Task: estimate the DFT-LDA result for cubic PdIn₂F₆ (Fm-3m, #225).
Answer: E_form -1.6 eV/atom

Q: What does PET-MAD-S 1.6 (machine-learned potential) give for rhombohedral Hg₃ZnSe₂Te₂ (R3m, #160)?
A: The VRH shear modulus G is 14.41 GPa, the VRH Young's modulus is 38.96 GPa, the C11 is 63.36 GPa, the C12 is 32.25 GPa, the C13 is 30.88 GPa and the C33 is 81.13 GPa.

Q: What does DFT-LDA give for rhombohedral cadmium cyanamide (CdCN₂) (R-3m, #166) (+2.4% shear strain between [11-20] and [1-100])?
A: The low-frequency dielectric constant is 11.

Task: estimate the DFT (PBEsol) result for orthorhombic Be₂TeSe (Cmmm, #65).
Answer: incompressibility 62 GPa

Task: estimate the rVV10 result for 1T-vanadium diselenide (P-3m1, #164) (-1.6% biaxial strain in the (0001) plane).
Answer: volume per atom 20 Å³ per atom

Q: What does PET-OMAD-S (machine-learned potential) give for orthorhombic In₃P₂As (Pmm2, #25)?
A: The E_form is -0.2 eV/atom.

Task: estimate the MACE-MPA-0 (machine-learned potential) result for tetragonal Rb₂Li₂OBr₂ (I4/mmm, #139) (remark: without LO-TO splitting).
Answer: highest Γ-point phonon frequency 404 1/cm

Q: What does r2SCAN meta-GGA give for orthorhombic LaRhC₂ (Amm2, #38)?
A: The volume per atom is 15 Å³ per atom.